With DFT (LDA), we obtain for NaSrP [P-62m] (on the lattice of NaBaP) an electron band mass of 0.13 m_e.

With DFT-HSE06, we obtain for tetragonal RbK4AgO2Te [No. 123] an electron band mass of 0.61 m_e.

Calculations on orthorhombic AgCuHfSe3 [No. 63] with optB88-vdW yield an electron band mass of 0.24 m_e.

Calculations on tetragonal Cs2SbO3F [No. 107] with PBEsol+D3 (remark: doubtful: the gap is so narrow that the bands may be inverted) yield an electron band mass of 0.44 m_e.

With AK13, we obtain for orthorhombic MgPbAsP [No. 24] an electron band mass of 0.16 m_e.

With DFT-r2SCAN, we obtain for SiPtO4 [I41md] an electron band mass of 0.55 m_e.

Calculations on ZrGeC2 [P3m1] with GLLB-SC (remark: doubtful) yield an electron band mass of 0.42 m_e.

Calculations on monoclinic Mg2ZnCd3Se4Te2 [No. 8] with DFT-PBEsol yield an electron band mass of 0.09 m_e.

With DFT-r2SCAN, we obtain for ScSbO4 [P21/c] an electron band mass of 0.47 m_e.

With r2SCAN+D3(BJ)-ATM, we obtain for rhombohedral BaMgS2O8 [No. 148] an electron band mass of 0.49 m_e.

With DFT-PBEsol, we obtain for LiBiTi2O6 [Pmm2] (remark: doubtful) an electron band mass of 1.23 m_e.

With DFT-r2SCAN, we obtain for SrAs2Se2S2 [P1] an electron band mass of 0.35 m_e.

With r2SCAN+D3(BJ), we obtain for CsK2LiCl4 [Cmmm] an electron band mass of 0.47 m_e.

With DFT-PBEsol, we obtain for rhombohedral AuBiS2 [No. 166] an electron band mass of 0.23 m_e.

Calculations on monoclinic Cs2Rb4OTe2 [No. 12] with LDA (VWN) yield an electron band mass of 0.24 m_e.

With TASK, we obtain for MgZnCdSnSe4 [I-4] an electron band mass of 0.61 m_e.

Calculations on rhombohedral CaInSCl [No. 160] with r2SCAN+rVV10 yield an electron band mass of 0.93 m_e.

Calculations on monoclinic Mg4InGaSb2N8 [No. 6] with DFT (LDA) yield an electron band mass of 0.16 m_e.

With LDA+U, we obtain for cubic BTaO4 [No. 216] (remark: doubtful) an electron band mass of 5.86 m_e.

Calculations on Ba4Si3GeO12 [P1] with DFT-PBEsol yield an electron band mass of 0.48 m_e.

Calculations on CdHg4Se4Te [I-4m2] with HISS yield an electron band mass of 0.03 m_e.

Calculations on monoclinic Sn2TaNbO7 [No. 8] with DFT-PBEsol yield an electron band mass of 1.19 m_e.

With SG4, we obtain for monoclinic KRbAg2ZrTe4 [No. 3] an electron band mass of 0.52 m_e.

Calculations on monoclinic Be3ZnAt8 [No. 5] with r2SCAN+D3(BJ) yield an electron band mass of 0.59 m_e.